DFT results

crystal & space group & theory & result \\
\hline
CuMgSi2O6 & P2_1/c & DFT (r2SCAN) & volume 10.6 Å³/atom \\
BiZrO4 & P-1 & hybrid DFT (HSE06) & formation energy -2.21 eV/atom \\
ordered Na0.5Li0.5CdAlF6 & P312 & r2SCAN+U, scaled to measurement & energy of Mn²⁺'s emission from r2SCAN+U 2.33 eV \\
Mg3Ni5Pt & R-3m & DFT (r2SCAN) & formation energy -0.30 eV/atom \\